First-principles data

transition-state theory with Eckart tunneling on ωB97M-V//ωB97X-D3(BJ) predicts that the gas-phase ligand exchange Ti(CH3)2Cp2 + BH3 → TiH(CH3)Cp2 + BH2CH3 (remark: not checked against measurements; overstated, as the saddle lies below the reactants) has a log₁₀ reaction probability per collision (100 °C, high-pressure limit) of -4.6, a log₁₀ reaction probability per collision (200 °C, high-pressure limit) of -4.6, a log₁₀ reaction probability per collision (300 °C, high-pressure limit) of -4.6 and a log₁₀ reaction probability per collision (400 °C, high-pressure limit) of -4.6. r²SCAN gives V_O near the HfSiO4/Si(001) interface (7.1 Å into the amorphous HfSiO4 from interface 1, the upper (001) face of Si against HfSiO4, total charge 0, reaction: the O vacancy + H2 → 2 H on its cations) (remark: one path at one site in one model; only H's modes are counted; not checked against measurements) a change in forward barrier height due to zero-point energy, for hydrogen of -0.031 eV, a zero-point energy contribution to the forward reaction barrier for deuterium of -0.022 eV, a ZPE correction to the reverse activation energy (H) of -0.046 eV, a zero-point energy correction to the reverse barrier for deuterium of -0.033 eV, a zero-point vibrational energy (ZPVE) correction to the energy of reaction, with H of 0.015 eV and a ΔE_ZPE (reaction, D) of 0.010 eV. TASK gives Zn on Si's site near the interface of amorphous SiO2 on amorphous InGaZnO4 (5.7 Å into the amorphous SiO2 from interface 2, at a site bonded to 4 O) (remark: one site in one model; includes a wider rearrangement of the stack; involves a charge at which the stack's own anions bond to each other; the same calculation in HSE06 missed its lab check) an effective U for charge state -1 of 0.14 eV. HSE06 gives a complex of W incorporated on the Hf sublattice and an O-site vacancy in ordered Hf0.5Zr0.5O2 in Pc (an ordered alloy, in its lowest form at each charge) (remark: the spin is unsure; not checked against measurements) a relaxation volume for q = +2, EF at the VBM of -5.1 Å^3, a relaxation volume at charge +2, Fermi level at the bottom of the conduction band of -1.6 Å^3, a strain derivative of the defect formation energy, dE_f/dε, for biaxial tension in the (001) plane, q = +2, EF at the VBM of 36 meV/% and a strain sensitivity of the charged-state formation energy at the VBM, q = +2, uniaxial tensile stress along [100], signed per unit tensile strain of -38 meV/%. ωB97M-V/SMD//B3LYP-D4 gives the aqueous cleavage of the Hf-N bond of Hf(NH2)3-NHHf(NH2)3 (a cluster model of a nitrogen-rich nitride of Hf) by F⁻ (3 further explicit waters, etchant at 1 mol/L, a path on which the metal first binds the new group) (remark: this method missed its lab check; includes the metal's uptake of water; the metal may hold too few waters; forms with a further bridge, which can be much lower, were left out) an electronic energy of the first intermediate (bond intact, new non-water ligand on the metal) relative to the separated reactants of -453.5 kJ mol⁻¹, a ΔE(TS2, H transfer) relative to separated reactants of -418.4 kJ mol⁻¹, a relative electronic energy of intermediate 2 with the bond uncleaved and a new ligand other than water at the metal center (separated reactants = 0) of -430.8 kJ mol⁻¹ and an electronic energy of TS3 (Hf-N bond cleavage) relative to the separated reactants of -396.7 kJ mol⁻¹. r2SCAN+rVV10 gives the etch step (*F)(*O)3ZnF → the surface without it + ZnF2(g) (ZnF2 leaving; once the site has reacted with 2 HF) on bare wurtzite ZnO(10-10) (1.34 nm² cell) a shift in the out-of-plane dipole per cell relative to the pre-step surface (positive toward vacuum, after reaction and loss of any volatile product) of 0.68 e Å. r²SCAN gives an ordered alloy with Cu substituting for 1 of 16 Ru atoms in ruthenium (Ru) in P63/mmc (neutral Ru15Cu cell of symmetry P-6m2, in tension along [0001], other stresses relaxed) (remark: run without spin, though a magnetic state lies lower at the highest stress) a volume change at 12.5% tensile strain of 7.1 %, a volume change at 15% tensile strain of 8.5 % and a volume change at 17.5% tensile strain of 10.0 %. r2SCAN+rVV10 gives 4H-SiC(11-20), clean before adsorbing 3.7 O nm⁻² (1.07 nm² cell) (remark: a lower structure may exist; a rebuilt layer, which a real surface needn't reach) a Bader charge state (average net charge) of newly added O attached to 2 Si of -1.68 e and a mean O-Si bond length for added O bonded to 2 Si of 1.667 Å. r2SCAN+rVV10 gives interstitial Cl in Mg3CdTe4 in P-43m (an ordered alloy) (remark: the guest may have taken a host atom's site) a minimum Cl–Mg interatomic distance in charge state +1 of 2.47 Å. LDA gives polar orthorhombic (Pca21) Hf0.25Zr0.75O2 with Sr on 6.25% of the cation sites and compensating vacancies on 3.12% of the O sites (stress-free, one quasi-random Zr23Hf7Sr2O62 cell) (remark: not checked against measurements) a Hill-averaged bulk modulus of 205 GPa and an isotropic aggregate shear modulus, (GV + GR)/2 of 96 GPa. r²SCAN gives a Zn atom (bonded to 5 O; to 4 O without the defect; 3.76 Å from the defect) at an O vacancy holding one H (charge -1; as H on metal; the missing O was bonded to 2 In and 2 Zn; nearest metals Zn at 1.8 Å, Zn at 1.9 Å, In at 2.1 Å, In at 2.6 Å and Zn at 3.7 Å) in amorphous phase of In-Ga-Zn-O with 3:1:1 cation stoichiometry (remark: such values missed their lab check; a learned potential made the glass; it may ionize in a larger cell; metals trap two of the electrons, and in HSE06 such forms are almost never as stable as charge +1; the sign means little, as η is near 1) a C_Q (e²qQ/h) of ⁶⁷Zn of 17.3 MHz and an EFG tensor asymmetry of 0.98. RPBE predicts that a complex of N at a substitutional site and N at a substitutional site in alpha-germanium (at the measured lattice, charge 0, D3d symmetry, local vibrational mode: the 3rd highest of 3) (remark: the cell may be too small) has an ω_harm (64-site cell, 1 k-point) of 297 cm⁻¹. r²SCAN gives Sn incorporated on the Al sublattice in rhombohedral lanthanum aluminate in R-3c (in its lowest form at each charge) (remark: rough, as the host's stress is far from linear; not checked against measurements) a lowest principal value of the force dipole tensor at defect charge q = -1, Fermi level at the top of the valence band (positive when it dilates the crystal) of 14.0 eV, a middle eigenvalue of the elastic dipole tensor, charge state -1, EF at the valence band maximum (positive for lattice expansion) of 25.8 eV and a highest principal component of the elastic dipole tensor, P_max (charge state -1, Fermi level at the valence band maximum, positive for expansion of the host) of 47.0 eV. RPBE on rescaled r2SCAN geometries predicts that an isolated [0001] nanowire with a diameter of 1.22 nm, made of Cu2Al3 in P-3m1 (40 atoms per repeat, as Al24Cu16) has a density of states at the Fermi level of 0.465 states/(eV atom). harmonic transition-state theory on RPBE//rev-vdW-DF2 gives the reaction AlH3(N(CH3)3)* → AlH3* + N(CH3)3* on Al-terminated RuAl(100) precovered with 7.4 CO per nm² (1.07 nm² cell) (remark: only an estimate, as no saddle converged; may be too fast, as any rise to the separated fragments isn't counted) a log10(kf/s⁻¹) at 200 °C of 5.6, a log10(kf/s⁻¹) at 300 °C of 7.0, a log10(kf/s⁻¹) at 400 °C of 8.1 and a common logarithm of the reaction probability per surface collision from the gas phase at 300 °C, layer blocking not included of -4.3. DD-RSH-CAM predicts that Si incorporated on the O sublattice in cubic scandium oxide (remark: the host's gap may be too wide) has a trap level Et − Ev (4+/3+) of 4.61 eV, a trap depth Ec − Et (4+/3+) of 2.67 eV, a trap level Et − Ev (3+/0) of 4.80 eV and a trap depth Ec − Et (3+/0) of 2.48 eV.